Simulation summary

- amorphous InGaZnO4 (cooled at 3 K/ps), O atom (bonded to 1 In, 1 Ga and 1 Zn at 1.87 to 2.15 Å), defect-free, quenched sample 3: HSE06 on r²SCAN geometries (remark: such values missed their lab check; a learned potential made the glass) ¹⁷O quadrupolar coupling constant C_Q 5.47 MHz
- methylated amorphous SiO2 with 2.8 × 10¹⁴ Si-CH3/cm² and 1.4 × 10¹⁴ OH/cm² (SiOCH model), MoO2Cl2 adsorbed on a full inhibitor layer of butylphosphonic acid (bound by BuPO3H2 + OH* → PC4H10O3* + H2O; 0.7 per nm²), cell footprint 1.45 nm², gas pressure set to 10 Pa: transition-state theory on ωB97M-V//r²SCAN+rVV10 (remark: not checked against measurements; one patch of a glass that a learned potential made; the slab may have a lower form; with estimated vibrations) log10 of the equilibrium fractional coverage by the intact molecule at 400 °C, ignoring reactions -7.3